DFT results

Task: estimate the r2SCAN-L result for Cd<sub>4</sub>SSe<sub>2</sub>Te (I-42m, tetragonal).
Answer: average electron effective mass 0.10 m₀

Q: What does HSE give for wolframite-type nickel molybdate (-3% biaxial strain in the (001) plane)?
A: The magnetization M is 0.33 μB per atom.